Simulation summary

Si<sub>3</sub>N<sub>4</sub>, N primary knock-on atom (PKA), β-Si<sub>3</sub>N<sub>4</sub>, site on a C<sub>3</sub> axis, CN = 3 (Si), 182-atom cell, T = 0 K, initial velocity ≈3° off [-1010], 50° from a PKA→neighbor bond, impact parameter b = 1.3 Å to Si at 1.1 Å along the path | r2SCAN molecular dynamics (remark: not checked against measurements) | E<sub>stored</sub> (relaxed defects, E<sub>PKA</sub> = 18.8 eV) 6.24 eV
reaction ScCp2Cl* → ScCp2* + Cl* on Al/Sc-terminated Al3Sc(111) precovered with 6.9 Cl per nm², 2.03 nm² of surface per periodic cell | harmonic transition-state theory on rev-vdW-DF2 (remark: this method missed its lab check on clean surfaces' barriers; the barrier may be too high, as the path starts above the reactants' lowest state; any barrier to entering the layer is left out; may be too fast, as any rise to the separated fragments isn't counted) | log₁₀ of the reaction probability per gas-surface collision at 300 °C, without blocking by the layer -4.1
one N atom on a free-standing graphene sheet with a 21.8° pentagon–heptagon tilt boundary, saddle-point configuration for penetration | HSE06-D3(BJ) on r2SCAN+rVV10 geometries (remark: bonds of the sheet break open) | net spin magnetic moment μ<sub>s</sub> 1 μ_B
OsAl (Pm-3m), Mo diffusion via vacancies, Al-site substitutional–vacancy pair, vacancy also on the Al site | RPBE on r2SCAN geometries (remark: the same calculation in r2SCAN missed its lab check) | activation energy of diffusion at a fixed vacancy concentration 4.56 eV
gaseous Fe(acac)3, name: tris(acetylacetonato)iron | binary-encounter-Bethe (BEB) theory on Hartree-Fock orbitals with an ωB97M-V threshold (remark: not checked against measurements; its ionization threshold is unsure) | total electron-impact ionization cross section at 10 eV 1.15 Å² | total electron-impact ionization cross section at 12 eV 2.43 Å² | total electron-impact ionization cross section at 15 eV 5.23 Å² | total electron-impact ionization cross section at 20 eV 13.6 Å² | total electron-impact ionization cross section at 30 eV 27.6 Å² | total electron-impact ionization cross section at 50 eV 40.6 Å²
bare InAs(110), reaction PH3(g) → PH2* + H* (dissociative adsorption; PH2 goes to the In atom and H to the As atom) at two bonded surface atoms (bare In and bare As), cell cross-section 1.57 nm² parallel to the surface | transition-state theory on RPBE//r2SCAN+rVV10 (remark: r2SCAN+rVV10 missed its lab check on barriers) | lg(r/s⁻¹) per free surface site, gas → TS, 1 Torr, 400 °C -6.3 | lg(r/s⁻¹) per free surface site, gas → TS, 1 Torr, 550 °C -4.6 | lg(r/s⁻¹) per free surface site, gas → TS, 1 Torr, 700 °C -3.4
Ga<sub>2</sub>O<sub>3</sub> in the amorphous state, O atom (bonded to 3 Ga; 3.82 Å from the defect) at interstitial H (charge +1; as a hydroxyl; nearest metals Ga at 2.4 Å, Ga at 2.5 Å, Ga at 3.0 Å, Ga at 3.1 Å and Ga at 3.2 Å) | r²SCAN (remark: such values missed their lab check; a learned potential made the glass) | ¹⁷O quadrupolar coupling constant C_Q 6.38 MHz | electric field gradient asymmetry parameter 0.56
the aqueous cleavage of the Si-Si bond of Si(OH)3-Si(SiH3)2GeH3 (a cluster model of SiGe) by water, 3 further explicit waters, in pure water, an alternative to the lowest path found, associative path | PBE0-D3(BJ)/SMD//B3LYP-D4 (remark: this method missed its lab check) | activation free energy at 25 °C (largest rise from the reactants or any earlier minimum) 72.1 kJ/mol